First-principles data

crystal	space group	case	functional	result
orthorhombic CdHg2SeTe2	Cmc21, no. 36	(010)-oriented surface, 7.8 Å thick film	HSE12s	calculated VBM–CBM gap 1.6 eV
In3SeF7	-	nanosheet	HSE06 hybrid DFT	calculated largest eigenvalue gap in the neighborhood of the Fermi level 4.284 eV; calculated occupied-unoccupied gap 4.284 eV
monoclinic BeCdHgTe3	Cm, no. 8	(010)-oriented surface, 8.7 Å thick film	HISS+SOC	calculated VBM–CBM gap 2.3 eV
monoclinic HgTeSe2	C2/m, no. 12	nanosheet, N = 2 layers	GW (G0W0@r²SCAN)	calculated VBM–CBM gap 1.8 eV